First-principles data

Within r²SCAN, Ir2Pt5Rh5 (C2/m, monoclinic) is found to have a rhodium 4d occupation number per atom of 8.2, a barycentre of the filled part of the Rh 4d band referenced to the Fermi energy of -3.01 eV, an iridium 5d occupation number per atom of 7.8, a barycentre of the filled part of the Ir 5d band referenced to the Fermi energy of -3.44 eV, a platinum 5d occupation number per atom of 8.8 and a barycentre of the filled part of the Pt 5d band referenced to the Fermi energy of -4.00 eV. Rh2Ti2Zn3 (C2/m, monoclinic) was studied in r²SCAN, where its titanium 3d occupation number per atom equals 3.0, its barycentre of the filled part of the Ti 3d band referenced to the Fermi energy equals -2.06 eV, its rhodium 4d occupation number per atom equals 8.5, its barycentre of the filled part of the Rh 4d band referenced to the Fermi energy equals -2.96 eV, its zinc 3d occupation number per atom equals 10 and its barycentre of the filled part of the Zn 3d band referenced to the Fermi energy equals -7.54 eV. Within r²SCAN, Pt2RhYZn3Zr2 (Amm2, orthorhombic) is found to have an yttrium 4d occupation number per atom of 2.4, a barycentre of the filled part of the Y 4d band referenced to the Fermi energy of -2.72 eV, a zirconium 4d occupation number per atom of 3.1, a barycentre of the filled part of the Zr 4d band referenced to the Fermi energy of -2.54 eV, a rhodium 4d occupation number per atom of 8.7 and a barycentre of the filled part of the Rh 4d band referenced to the Fermi energy of -2.45 eV. La2RuCu (P21/m) was studied in r²SCAN, where its lanthanum 5d occupation number per atom equals 2.2, its barycentre of the filled part of the La 5d band referenced to the Fermi energy equals -1.99 eV, its lanthanum 4f occupation number per atom equals 0.2, its barycentre of the filled part of the La 4f band referenced to the Fermi energy equals -1.61 eV, its ruthenium 4d occupation number per atom equals 7.5 and its barycentre of the filled part of the Ru 4d band referenced to the Fermi energy equals -1.77 eV.